Simulation summary

Task: estimate the mBEEF result for Pb$_{6}$HgSe$_{7}$ (I4/mmm).
Answer: E$_{f}$ -0.44 eV per atom

Q: What does r2SCAN-L give for Cu$_{3}$Ga (Fm$\bar{3}$m)?
A: The E$_{f}$ is -0.07 eV per atom.

Task: estimate the OFR2 result for ordered Sc$_{0.25}$Ga$_{0.5}$Al$_{0.25}$N (R$\bar{3}$m).
Answer: mean atomic volume 9.6 Å³ per atom

Q: What does SOGGA give for rutile vanadium(IV) oxide?
A: The mean density of states in a window of roughly ±0.2 eV centred on E$_{F}$ is 0.503 states/eV per atom, the DOS spin polarization near E$_{F}$ is 80.74 % and the max. atomic spin moment m$_{s}$ is 1.011 μB.

Task: estimate the r²SCAN result for SiGe$_{8}$C (R3m).
Answer: lowest zone-centre optic mode frequency (negative when imaginary) 52.92 cm^-1

Q: What does r²SCAN give for ScAlNAs (R3m)?
A: The E$_{f}$ is -0.93 eV per atom.

Q: What does BEEF-vdW give for CaScLi$_{2}$Ga$_{2}$ (P$\bar{3}$m1)?
A: The mean density of states in a window of roughly ±0.2 eV centred on E$_{F}$ is 0.629 states/eV per atom.

Task: estimate the HSE06 result for SrAlGaB2O7 (R3).
Answer: mean atomic volume 14.3 Å³ per atom

Task: estimate the r2SCAN+rVV10 result for TiTaIn2 (P4/mmm) (remark: doubtful).
Answer: avg. Fermi velocity v$_{F}$ 3.965 10⁵ m/s

Q: What does optPBE-vdW give for Ta$_{3}$TiV$_{2}$C$_{6}$ (P3m1)?
A: The mean atomic volume is 10.5 Å³ per atom.

Q: What does LDA give for Al$_{3}$P$_{2}$As (C222) (P = 1.5 GPa)?
A: The calculated smallest direct gap is 1.387 eV.

Q: What does MACE-MPA-0 (machine-learned potential) give for Na2ScSbTe4 (P2/m)?
A: The bulk modulus B is 28 GPa.